{"compound": "CuNiSi2", "space_group": "No. 63", "method": "r2SCAN", "E_form [eV atom⁻¹]": -0.22}